Calculated properties

Fe2MnNi4 in Imm2 / HISS / density of states within about 0.2 eV of the Fermi level: 0.352 states/eV per atom / spin polarisation near the Fermi level: -45.26 % / largest spin moment on one atom: 3.837 μB
niobium gallium carbide MAX phase in No. 194, uniaxial strain ε = +1.6% along [11-20] / rev-vdW-DF2 / density of states within about 0.2 eV of the Fermi level: 0.446 states/eV per atom
NaLi2CrO4 in I-42m, at 10 GPa / GGA-PBEsol / density of states within about 0.2 eV of the Fermi level: 0.478 states/eV per atom / spin polarisation near the Fermi level: 100 % / largest spin moment on one atom: 0.903 μB
HfZr2STe5 in Cm, +1% biaxial strain in the (001) plane / sX-LDA / density of states within about 0.2 eV of the Fermi level: 0.149 states/eV per atom
WV2SiGe5 in No. 1, uniaxial strain ε = -3.6% along [010] / GGA-PBEsol / density of states within about 0.2 eV of the Fermi level: 0.521 states/eV per atom / energy relative to the unstrained cell: 18.05 meV/atom / uniaxial stress, positive in tension: -11.62 GPa
Zn3PbTe4 in Pm-3m / optB88-vdW / density of states within about 0.2 eV of the Fermi level: 0.280 states/eV per atom
Sc2IrCu in Fm-3m / r2SCAN+SOC / density of states within about 0.2 eV of the Fermi level: 0.516 states/eV per atom / mean Fermi velocity: 4.721 10⁵ m/s
SnCd2S2Te in No. 164 / DFT-LDA / density of states within about 0.2 eV of the Fermi level: 0.162 states/eV per atom
MgTaRu2 in P4/mmm / WC / density of states within about 0.2 eV of the Fermi level: 0.558 states/eV per atom / mean Fermi velocity: 4.678 10⁵ m/s
CoMoSi in No. 129 / r2SCAN meta-GGA / density of states within about 0.2 eV of the Fermi level: 0.515 states/eV per atom / shear modulus (Hill average): 133.8 GPa / Young's modulus (Hill average): 341.8 GPa / energy relative to the Pnma structure: 67.76 meV/atom / Poisson's ratio (Hill average): 0.277 / longitudinal speed of sound in a polycrystal: 7.324 km/s
In4Al2Ba3 in No. 12 / HISS / density of states within about 0.2 eV of the Fermi level: 0.367 states/eV per atom
Zr4Cu in C2/m, on the lattice of Zr4Ag / vdW-DF-cx / density of states within about 0.2 eV of the Fermi level: 1.174 states/eV per atom